When the silicon–fluorine complex (Si<sub>Ga</sub>–F<sub>i</sub>) in indium gallium zinc oxide (P2/m) (Ga and Zn ordered in rows, charge +1, spin 1/2, about C1 symmetry, nucleus: O with 1 Ga at 1.82 Å and 1 Zn at 2.00 Å, with the most spin) is calculated with r²SCAN on HSE06 geometries (remark: a lower, rearranged state exists; in a test radical the isotropic part was over 25% off the all-electron value), the Fermi contact hyperfine coupling a<sub>iso</sub> of ¹⁷O is -78.1 MHz and the A<sub>dip</sub>(¹⁷O) (A∥ = A<sub>iso</sub> + 2A_dip) is -92.5 MHz. We ran r²SCAN+rVV10 on a short-circuited Mo(111)/wurtzite AlN(0001)/Mo(111) capacitor (8 cation planes thick, bcc Mo strained to fit the film, abrupt single-domain model, planes counted from the interface that the polarization points away from) (remark: not checked against measurements; an electrode reconstructed) and found that its Fermi-level density of states of cation layer 7 is 0.0030 per eV per cation and its Fermi-level density of states of cation layer 8 is 0.021 per eV per cation. We ran HSE06 on Ti on Mo's site beside O on S's site in free-standing monolayer 2H-MoS2 (remark: may be a broken-symmetry spin state; such sites, shapes and spins missed their lab check) and found that its M<sub>tot</sub> (spin only, q = 0) is 0.0 Bohr magnetons. When InP (F-43m) with Be on 3.12% of the In sites (6.1×10²⁰ cm⁻³) (periodic array of neutral dopants, at the undoped r2SCAN+rVV10 lattice, no spin-orbit coupling) is calculated with r²SCAN (remark: the same calculation in HSE06 missed its lab check), the shift of the absorption edge to higher energy is 0.329 eV, the hole optical effective mass is 0.527 m0 and the unscreened Drude plasma energy is 1.27 eV. When Rh migration by the vacancy mechanism in CuAl2 (I4/mcm) (on Al's site, paired with a vacancy of Al) is calculated with r²SCAN, the net atomic charge of Rh from Bader analysis, lowest-energy state is -1.66 e, the Rh magnetic moment in the lowest-energy configuration is 0.0 Bohr magnetons, the ground-state relaxation volume is -8.4 Å3, the minimum Rh-Al distance in the ground state is 2.45 Å and the minimum Rh-Cu distance in the ground state is 2.73 Å. We ran HSE06//r²SCAN+rVV10 on the reaction NH2(surface) + 1/2 Cl2(g) → Cl(surface) + 1/2 N2(g) + H2(g) on rearranged NH<sub>2</sub>- and NH-terminated amorphous Si<sub>3</sub>N<sub>4</sub> surface in which 0.9 NH<sub>2</sub> groups per nm² have been replaced by chlorine (simulation cell with a 1.16 nm² cross-section parallel to the surface) (remark: not checked against measurements; its edge-sharing tetrahedra may be unusually reactive; one patch of a glass that a learned potential made) and found that its avg. reaction energy, zero to current coverage is -0.43 eV. We ran transition-state theory on r²SCAN+rVV10 on the reaction O-H* + Hf(NMe2)4 → O-Hf(NMe2)3* + HNMe2 (Hf(NMe2)4 = tetrakis(dimethylamido)hafnium) at a full inhibitor layer of (dimethylamino)trimethylsilane (bound by SiMe3(NMe2) + H* → SiC3H9* + C2H7N; 2.7 per nm²), less one molecule per cell, on amorphous WO3 with 4.1 OH per nm² (a model of tungsten's native oxide) (1.46 nm² cell, gas at 10 Pa) (remark: not checked against measurements; from a constrained structure, not a true saddle; may be too low, as electrons probably enter the slab's coarsely sampled conduction band; one patch of a glass that a learned potential made; the top may be a constrained point on the way into the layer; with estimated vibrations) and found that its activation energy for reaction out of the adsorbed state from the Arrhenius equation at 250 °C is 1.38 eV, its log10 of the attempt frequency for reaction from the adsorbed state in s⁻¹ at 250 °C is 9.6, its log10 of the rate constant from the adsorbed state in s⁻¹ at 250 °C is -3.8, its log10 of the back-reaction rate constant in s⁻¹ at 250 °C is 4.6 and its base-10 logarithm of the reactive sticking coefficient, 250 °C is -16.6. When the reaction [C4H12NSi]* + Mo(MeCp)(CO)2(NO) → [C4H12NSi]Mo(MeCp)(CO)(NO)* + CO (Mo(MeCp)(CO)2(NO) = dicarbonyl(methylcyclopentadienyl)(nitrosyl)molybdenum) at a full inhibitor layer of bis(dimethylamino)dimethylsilane (bound by SiMe2(NMe2)2 + H* → SiC4H12N* + C2H7N; 1.8 per nm²), less one molecule per cell, on amorphous Al<sub>2</sub>O<sub>3</sub> film surface with an areal OH density of 7.2/nm² (cell footprint 1.11 nm²) is calculated with optB88-vdW//r²SCAN+rVV10 (remark: not checked against measurements; one patch of a glass that a learned potential made; the slab has a lower form), the E(adsorbed products) − E(separated reactants) is 0.35 eV and the net reaction energy with reactants and products at infinite separation is 0.62 eV. When the aqueous oxidation of the Si-H bond of Si(SiH3)(PH2)(OH)-H (a cluster model of silicon with phosphorus) by HO2⁻ (3 additional explicit water molecules, 1 M etchant, stepwise oxidation) is calculated with r²SCAN-D4/SMD//B3LYP-D4 (remark: this method missed its lab check; the change with temperature is unreliable), the log10 of the Eyring rate constant per bond (s⁻¹) at 80 °C and 1 M etchant is 8.5. We ran ωB97M-V//ωB97X-D3(BJ) on the unimolecular decomposition of the free SnH(OH)₃ cation to H + Sn(OH)₃⁺ (remark: not checked against measurements) and found that its dissociation energy at 0 K is 0.75 eV. When a pseudomorphic Ir film on Zr(0001) (overlayer coverage Θ = 1 monolayer) is calculated with r²SCAN+rVV10 (remark: the slab's magnetism may be an artefact), the vacuum level relative to the Fermi level is 4.35 eV, the minimum first-layer–substrate Zr distance is 2.56 Å, the absolute value of the Hirshfeld-projected spin moment per atom, top layer is 0.07 Bohr magnetons and the top-layer d-band center, ε<sub>d</sub> − E<sub>F</sub> is -1.65 eV. When the aqueous conversion of [TiO(C4H2O4)(H2O)3] (distorted octahedral, singlet, ligand bound by 2 carboxyl O) to [TiO(C4H3O4)(OH)(H2O)3] (octahedral, singlet, ligand bound by 1 carboxyl O, protonated at carboxyl O) (balanced by liquid water; ligand, in any protonation state: maleate) is calculated with LC-ωPBE-D3(BJ)/SMD//B3LYP-D4 with no outer waters (remark: not checked against measurements), the standard Gibbs energy difference (products − reactants) at 25 °C is 17.9 kJ mol⁻¹.